According to PBEsol + Boltzmann transport with a constant relaxation time, YB6 in Pm-3m (crystal structure from r2SCAN) (remark: the same calculation in r2SCAN missed its lab check on Hall coefficients for a constant mean free path) has a weak-field ordinary Hall coefficient at 295 K of -3.73 ×10⁻¹⁰ m³/C.
According to LAK + Boltzmann transport with a constant relaxation time, Y5Ge3C in P63/mcm (crystal structure from r2SCAN) (remark: the same calculation in r2SCAN missed its lab check on Hall coefficients for a constant mean free path; so anisotropic that a polycrystal's value can lie far from the mean) has a 295 K ordinary Hall coeff. (low field, B along a, − for electrons, + for holes) of 7.90 ×10⁻¹⁰ m³/C, a low-field ordinary Hall coefficient RH at 295 K for B ∥ c of -51.1 ×10⁻¹⁰ m³/C and an orientation-averaged normal Hall coefficient at 295 K (low field, negative for n-type conduction) of -11.8 ×10⁻¹⁰ m³/C.
At the LAK + Boltzmann transport with a constant mean free path level, nisbite (NiSb2) (r²SCAN meta-GGA geometry, axes labelled b, a, c from longest to shortest) (remark: the same calculation in r2SCAN missed its lab check; the mean Hall coefficient's sign depends on the scattering that is assumed) shows a 295 K ordinary Hall coeff. (low field, B along a, − for electrons, + for holes) of -1.30 ×10⁻¹⁰ m³/C, an ordinary Hall coefficient for B ∥ b and ωcτ ≪ 1 at 295 K (RH < 0 for electrons) of 1.82 ×10⁻¹⁰ m³/C, a low-field ordinary Hall coefficient RH at 295 K for B ∥ c of -3.64 ×10⁻¹⁰ m³/C and an orientation-averaged normal Hall coefficient at 295 K (low field, negative for n-type conduction) of -1.04 ×10⁻¹⁰ m³/C.
According to r2SCAN + SOC + Boltzmann transport with a constant mean free path, half-Heusler LiInSn in F-43m (crystal structure from r2SCAN) (remark: the same calculation in r2SCAN missed its lab check; its Fermi surface is small, so slight doping could change this greatly) has a weak-field ordinary Hall coefficient at 295 K of -159 ×10⁻¹⁰ m³/C.
According to PBEsol + Boltzmann transport with a constant relaxation time, Pd5SnP in P4/mmm (r2SCAN structure) (remark: the same calculation in r2SCAN missed its lab check on Hall coefficients for a constant mean free path; the mean Hall coefficient's sign depends on the scattering that is assumed) has a 295 K ordinary Hall coeff. (low field, B along a, − for electrons, + for holes) of 1.98 ×10⁻¹⁰ m³/C, a low-field ordinary Hall coefficient RH at 295 K for B ∥ c of -1.29 ×10⁻¹⁰ m³/C and an orientation-averaged normal Hall coefficient at 295 K (low field, negative for n-type conduction) of 0.890 ×10⁻¹⁰ m³/C.
At the r2SCAN + SOC + Boltzmann transport with a constant mean free path level, La3Cu4P4O2 in I4/mmm (crystal structure from r2SCAN) (remark: the same calculation in r2SCAN missed its lab check; a component's sign depends on the scattering that is assumed; may not be converged; so anisotropic that a polycrystal's value can lie far from the mean) shows a 295 K ordinary Hall coeff. (low field, B along a, − for electrons, + for holes) of 14.9 ×10⁻¹⁰ m³/C, a low-field ordinary Hall coefficient RH at 295 K for B ∥ c of 2.09 ×10⁻¹⁰ m³/C and an orientation-averaged normal Hall coefficient at 295 K (low field, negative for n-type conduction) of 10.7 ×10⁻¹⁰ m³/C.
At the PBEsol + Boltzmann transport with electron-phonon scattering level, CsCl-type IrGa in Pm-3m (remark: the same calculation in r2SCAN missed its lab check on Hall coefficients for a constant mean free path) shows a weak-field ordinary Hall coefficient at 295 K of 1.20 ×10⁻¹⁰ m³/C and a phonon-limited Hall mobility μH at 295 K of 12 cm2/V·s.
At the r2SCAN + Boltzmann transport with a constant relaxation time level, Ca2Ir2Si in C2/c (crystal structure from r²SCAN, cell edges b, c, a in order of increasing length) (remark: this method missed its lab check on Hall coefficients for a constant mean free path; so anisotropic that a polycrystal's value can lie far from the mean) shows an orientation-averaged normal Hall coefficient at 295 K (low field, negative for n-type conduction) of 1.54 ×10⁻¹⁰ m³/C.